KZrTe2, (11-20) film, about 8 Å thick (on the ordered crystal's own axes), with Rb for the outermost K; DFT-HSE06; density of states within about 0.2 eV of the Fermi level: 0.382 states/eV per atom
tetragonal Ta-Co compound TaCo₈(101) slab in No. 139, film thickness 9.6 Å; DFT-PBEsol; density of states within about 0.2 eV of the Fermi level: 1.235 states/eV per atom; spin polarisation near the Fermi level: -58.48 %; largest spin moment on one atom: 1.695 μB
orthorhombic WAlO₄ (tungsten aluminum oxide) in No. 65, (010) surface, film thickness 13.3 Å; DFT-PBEsol; density of states within about 0.2 eV of the Fermi level: 0.356 states/eV per atom
tetragonal La₂Fe₂O₃S₂(100) slab in No. 139, film thickness 5.9 Å; DFT-r2SCAN; density of states within about 0.2 eV of the Fermi level: 0.100 states/eV per atom; spin polarisation near the Fermi level: -88.29 %; largest spin moment on one atom: 3.663 μB
tetragonal Ni₇GaAs₂ (nickel gallium arsenide) in No. 139, (100) surface, film thickness 3.6 Å; DFT-HSE06 (remark: doubtful: the cells may differ in a second way, such as a distortion that only some of them made, so their differences needn't come from the stated change); density of states within about 0.2 eV of the Fermi level: 0.278 states/eV per atom
tetragonal Ni-Cu-Al compound NiCu₄Al₅(101) slab in No. 123, film thickness 8.7 Å; DFT (LDA) (remark: doubtful); density of states within about 0.2 eV of the Fermi level: 0.282 states/eV per atom
tetragonal Pt-Pd compound Pt₅Pd₃(110) slab in No. 123, film thickness 9.8 Å; DFT-r2SCAN; density of states within about 0.2 eV of the Fermi level: 1.665 states/eV per atom
tetragonal Cr-Al compound Cr₃Al₄(100) slab in No. 139, film thickness 7.5 Å; DFT-r2SCAN (remark: doubtful); density of states within about 0.2 eV of the Fermi level: 0.495 states/eV per atom; spin polarisation near the Fermi level: -12.32 %; largest spin moment on one atom: 3.790 μB
B19 MoRh; r2SCAN-L; density of states within about 0.2 eV of the Fermi level: 0.820 states/eV per atom; mean Fermi velocity: 4.974 10⁵ m/s
Ti4CuAl3 in R3m, (11-20) surface, 5.7 Å film; DFT-HSE06 (remark: doubtful: the cells may differ in a second way, such as a distortion that only some of them made, so their differences needn't come from the stated change); density of states within about 0.2 eV of the Fermi level: 0.425 states/eV per atom
tetragonal Sc-Co-Zn compound Sc₃CoZn₂(110) slab in No. 123, film thickness 9.0 Å; DFT-r2SCAN; density of states within about 0.2 eV of the Fermi level: 0.650 states/eV per atom; spin polarisation near the Fermi level: -11.76 %; largest spin moment on one atom: 1.387 μB
Mg3Rh2Cu in P4/mmm, (110) surface, 8.9 Å film; DFT-r2SCAN; density of states within about 0.2 eV of the Fermi level: 0.475 states/eV per atom
hexagonal Mg₃Y₃CuGe₂ (magnesium yttrium copper germanide) in No. 189, (101̄0) surface, film thickness 6.2 Å; DFT-HSE06 (remark: doubtful); density of states within about 0.2 eV of the Fermi level: 0.475 states/eV per atom
tetragonal Fe-Pt compound FePt₂ in No. 139; LDA+SOC; density of states within about 0.2 eV of the Fermi level: 0.912 states/eV per atom; largest spin moment on one atom: 2.725 μB; largest orbital moment on one atom, in size: 0.063 μB
orthorhombic Rh₂Si (rhodium silicide) in No. 62, (001) surface, film thickness 11.1 Å; HSEsol; density of states within about 0.2 eV of the Fermi level: 0.436 states/eV per atom
cubic Sc-Zn-Ga compound Sc₂ZnGa(110) slab in No. 225, film thickness 9.3 Å; DFT-PBEsol; density of states within about 0.2 eV of the Fermi level: 0.914 states/eV per atom
tetragonal Sc-Hf-Ir compound Sc₂HfIr₃(110) slab in No. 123, film thickness 8.8 Å; DFT-r2SCAN (remark: doubtful); density of states within about 0.2 eV of the Fermi level: 0.687 states/eV per atom
ZrCoSi3 in Cmmm; DFT-PBEsol; density of states within about 0.2 eV of the Fermi level: 0.310 states/eV per atom; shear modulus (Hill average): 98.80 GPa; Young's modulus (Hill average): 246.9 GPa; Poisson's ratio (Hill average): 0.250; longitudinal speed of sound in a polycrystal: 7.468 km/s; transverse speed of sound in a polycrystal: 4.314 km/s
tetragonal Ti-Ta-W-Al compound TiTaWAl(110) slab in No. 99, film thickness 6.9 Å; DFT-r2SCAN; density of states within about 0.2 eV of the Fermi level: 0.828 states/eV per atom
VAl5, (10-10) film, about 13 Å thick ({11-20} on the underlying hexagonal axes), with Ga for the outermost Al; DFT-r2SCAN (remark: doubtful); density of states within about 0.2 eV of the Fermi level: 0.389 states/eV per atom; spin polarisation near the Fermi level: -4.61 %; largest spin moment on one atom: 2.529 μB
Ti2Cr2CN3 in R-3m, (11-20) surface, 5.9 Å film; DFT-r2SCAN; density of states within about 0.2 eV of the Fermi level: 0.531 states/eV per atom; spin polarisation near the Fermi level: 11.05 %; largest spin moment on one atom: 2.138 μB
rhombohedral Ir-Co-Zn compound Ir₂CoZn(112̄0) slab in No. 160, film thickness 6.7 Å; DFT-r2SCAN; density of states within about 0.2 eV of the Fermi level: 0.666 states/eV per atom; spin polarisation near the Fermi level: -22.28 %; largest spin moment on one atom: 2.176 μB
orthorhombic Co-Pd compound Co₄Pd₃(110) slab in No. 71, film thickness 10.5 Å; DFT-PBEsol; density of states within about 0.2 eV of the Fermi level: 1.008 states/eV per atom; spin polarisation near the Fermi level: -63.60 %; largest spin moment on one atom: 1.954 μB
tetragonal Hf-Pd-Cu compound Hf₂PdCu(110) slab in No. 123, film thickness 4.6 Å; r2SCAN+SOC; density of states within about 0.2 eV of the Fermi level: 1.377 states/eV per atom
hexagonal HfTiGe (hafnium titanium germanide) in No. 189; DFT-HSE06; density of states within about 0.2 eV of the Fermi level: 0.365 states/eV per atom
LaPdAuAg in R3m, (11-20) surface, 11.5 Å film; r2SCAN+SOC; density of states within about 0.2 eV of the Fermi level: 0.415 states/eV per atom
monoclinic Sc₆Se₅S(010) slab in No. 12, film thickness 11.4 Å; DFT (LDA); density of states within about 0.2 eV of the Fermi level: 0.368 states/eV per atom
Au3Ga2Al, (001) film, about 10 Å thick ({001} on the underlying tetragonal axes), with Pt for the outermost Au; DFT-r2SCAN; density of states within about 0.2 eV of the Fermi level: 0.313 states/eV per atom
tetragonal Ca₄In₂O (calcium indium oxide) in No. 141, (001) surface, film thickness 13.7 Å; DFT-HSE06; density of states within about 0.2 eV of the Fermi level: 0.565 states/eV per atom
tetragonal La-Ir-In compound LaIr₂In₂(100) slab in No. 139, film thickness 6.4 Å; BEEF-vdW; density of states within about 0.2 eV of the Fermi level: 0.824 states/eV per atom
orthorhombic Ta₂SnSe₄ (tantalum tin selenide) in No. 44, (100) surface, film thickness 8.5 Å; r2SCAN+SOC; density of states within about 0.2 eV of the Fermi level: 0.380 states/eV per atom
Lu2Au2In in P4/mbm, (100) surface, 7.7 Å film; DFT-HSE06 (remark: doubtful); density of states within about 0.2 eV of the Fermi level: 0.549 states/eV per atom